DFT results

compound, space group, case, functional, remark, total magnetic moment per cell [μ_B], highest spin moment of any atom [μ_B]
NaBiHf2O6, C2/m, "neutral Na-on-Hf antisite, 30-atom cell", DFT-LDA, doubtful, 0.315, 0.051
MgZnSiO4, "C2/m, monoclinic", "boron substituting for silicon, 1 in 4", WC, -, 1, 0.276
BaWO4, "C2/c, monoclinic", "zinc substituting for tungsten, 1 in 4", r2SCAN+rVV10, -, 4, 0.836
2H-CuAlO2, "P63/mmc, hexagonal", "gold substituting for aluminum, 1 in 8", r2SCAN meta-GGA, "doubtful: the moment doesn't fit the electron count, so bands are partly filled on this k-mesh", 1.04, 0.456